When orthorhombic Sn₂Ga₂SrBa₂ [#71] is calculated with r²SCAN, the mean Bader charge (Ba) is 1.16 e, the mean Bader charge (Sr) is 1.39 e, the mean Bader charge (Ga) is -0.60 e and the mean Bader charge (Sn) is -1.26 e.
When Cs2NaHgCl5 [Cmc21] is calculated with r2SCAN+rVV10, the mean Bader charge (Cs) is 0.86 e, the mean Bader charge (Na) is 0.87 e, the mean Bader charge (Hg) is 0.93 e and the mean Bader charge (Cl) is -0.71 e.